Task: estimate the PBEsol result for the band of the bend of OH bonded to Si (mixed with the Si-O stretch of OH bonded to Si; 2 modes per cell) at the reacting site before the step O-SiMe3* + ZnEt2 → O-ZnEt* + SiMe3Et (earlier: SiMe3(NMe2) binds at O-H and loses NMe2 as HNMe2) on α-cristobalite SiO2(101) with 4.9 single silanols per nm² (1.6 nm² cell) (remark: not checked against measurements; rough, from few k-points).
Answer: in-plane infrared intensity I_x + I_y per cell 160 km/mol